DFT results

Calculations on Zn incorporated on the Sn sublattice in intermetallic Ti3Sn (space group Pm-3m) (1 in 8) with GGA-PBEsol yield a density of states within about 0.4 eV of the Fermi level of 1.419 states/eV per atom.
Calculations on Se incorporated on the P sublattice in chromium palladium phosphide CrPd5P (space group P4/mmm) (1 in 4) with LDA yield a density of states within about 0.4 eV of the Fermi level of 0.737 states/eV per atom, a spin polarisation near the Fermi level of 70.41 %, a net spin moment of the cell of 13.56 μB and a largest spin moment on one atom of 3.070 μB.
Calculations on a neutral U-site vacancy in intermetallic UPdGa (space group P31m) (27-atom cell) with GGA-PBEsol yield a density of states within about 0.4 eV of the Fermi level of 1.802 states/eV per atom, a spin polarisation near the Fermi level of 61.78 %, a net spin moment of the cell of 16.4 μB and a largest spin moment on one atom of 1.838 μB.
With r2SCAN+SOC, we obtain for vanadium incorporated on the Nb sublattice (next to 12 Co, 1 Nb and 3 W) in intermetallic TaNb2WCo8 (space group P3m1) (1 in 6) a density of states within about 0.4 eV of the Fermi level of 1.413 states/eV per atom.
Calculations on Al incorporated on the Sn sublattice in intermetallic Pd9NiSn2 (space group P4/mmm) (1 in 4) with HISS yield a density of states within about 0.4 eV of the Fermi level of 0.376 states/eV per atom, a spin polarisation near the Fermi level of -17.13 % and a largest spin moment on one atom of 1.037 μB.
Calculations on neutral antisite Ta on the Hf sublattice (site 6 of 7) in C6 Hf7 N2 Ta1 (space group Cm) (48-atom cell) with HSE yield a density of states within about 0.4 eV of the Fermi level of 0.181 states/eV per atom.
With HISS, we obtain for In incorporated on the Al sublattice (site 2 of 3) in intermetallic RuCo2Ni3Al6 (space group P2/m) (8.33% In) a density of states within about 0.4 eV of the Fermi level of 0.229 states/eV per atom, a spin polarisation near the Fermi level of 6.13 % and a largest spin moment on one atom of 1.488 μB.
Calculations on intermetallic AgInBi (space group F-43m) with HSE yield a density of states within about 0.4 eV of the Fermi level of 0.481 states/eV per atom.
Calculations on Y3ScO (space group R-3m) with HSE yield a density of states within about 0.4 eV of the Fermi level of 0.999 states/eV per atom.
Calculations on a neutral Cu-site vacancy (site 1 of 2) in intermetallic Zr4FeCu3 (space group P4/mmm) (32-atom cell) with GGA-PBEsol yield a density of states within about 0.4 eV of the Fermi level of 1.033 states/eV per atom, a spin polarisation near the Fermi level of 5.20 % and a largest spin moment on one atom of 0.764 μB.
With r2SCAN+D3(BJ)-ATM, we obtain for a neutral Ga-site vacancy (site 1 of 3) in intermetallic Sc2RhGa8 (space group P4/mmm) (33-atom cell) a density of states within about 0.4 eV of the Fermi level of 0.297 states/eV per atom.
With HSE, we obtain for N substituting for C (site 1 of 2) in Nb2TiC3 (space group C2/m) (1 in 18) a density of states within about 0.4 eV of the Fermi level of 0.253 states/eV per atom.
Calculations on Hg incorporated on the Al sublattice in MoSi2-type Au2Al (1 in 9) with r²SCAN yield a density of states within about 0.4 eV of the Fermi level of 0.237 states/eV per atom.
Calculations on Cd substituting for Al (12-fold site) in YCoAl5 (space group P4/mmm) (1 in 20) with LDA (remark: doubtful: the k-mesh, or the interpolation on it, may be too coarse) yield a density of states within about 0.4 eV of the Fermi level of 0.303 states/eV per atom.
With r2SCAN+rVV10, we obtain for a neutral N-site vacancy in barium tin nitride Ba3SnN (space group P6_3/mmc) (30-atom cell) a density of states within about 0.4 eV of the Fermi level of 0.710 states/eV per atom.
With HSE, we obtain for Li incorporated on the Al sublattice in NiAs-type aluminum arsenide (1 in 18) (remark: doubtful) a density of states within about 0.4 eV of the Fermi level of 0.261 states/eV per atom.
With BEEF-vdW, we obtain for Li incorporated on the Ga sublattice in ordered Mg7In0.5Ga0.5 (space group P4/mmm) (1 in 4) (remark: doubtful) a density of states within about 0.4 eV of the Fermi level of 0.396 states/eV per atom.
With r2SCAN-L, we obtain for Ti4AuAg (space group P4/mmm) a density of states within about 0.4 eV of the Fermi level of 0.784 states/eV per atom.
With HSE, we obtain for a neutral Pt interstitial in La6IrCoPt2 (space group R3) (30-atom cell) a density of states within about 0.4 eV of the Fermi level of 0.603 states/eV per atom.
Calculations on P incorporated on the As sublattice in calcium rhodium arsenide Ca2Rh2As (space group P-1) (1 in 6) with WC yield a density of states within about 0.4 eV of the Fermi level of 0.366 states/eV per atom.
With GGA-PBEsol, we obtain for D022 VNi3 (space group I4/mmm) (remark: doubtful: it relaxed to a cell whose proportions differ from the given one's by over 8%) a density of states within about 0.4 eV of the Fermi level of 0.819 states/eV per atom.
Calculations on Zn incorporated on the Pd sublattice (site 1 of 3) in Ge2 Ni2 Pd4 Si1 (space group Amm2) (1 in 16) with r²SCAN yield a density of states within about 0.4 eV of the Fermi level of 0.215 states/eV per atom.
Calculations on a neutral Co-site vacancy (site 1 of 2) in intermetallic Co2AuSn (space group Pmmm) (under +1% of biaxial strain in the (100) plane ({110} on the underlying tetragonal axes), 32-atom cell) with r²SCAN (remark: doubtful: the cells may differ in a second way, such as a distortion that only some of them made, so their differences needn't come from the stated change) yield a density of states within about 0.4 eV of the Fermi level of 0.485 states/eV per atom, a spin polarisation near the Fermi level of -35.02 %, a net spin moment of the cell of 24.16 μB and a largest spin moment on one atom of 1.755 μB.
With GGA-PBEsol, we obtain for Y substituting for Ta in L12 TaRh3 (space group Pm-3m) (1 in 8) a density of states within about 0.4 eV of the Fermi level of 0.660 states/eV per atom.